V2MgO6 (C2/m), v_V^{0} defect, 27-atom supercell | GGA-PBEsol | total spin magnetic moment of the cell: 1 μB | largest local magnetic moment (spin contribution): 0.537 μB
ordered CdSe0.75Te0.25 (P3m1), Sb_Se defect (site 3 of 3), 8.33% Sb-doped | r²SCAN (remark: doubtful: the moment doesn't fit the electron count, so bands are partly filled on this k-mesh) | total spin magnetic moment of the cell: 0.756 μB | largest local magnetic moment (spin contribution): 0.179 μB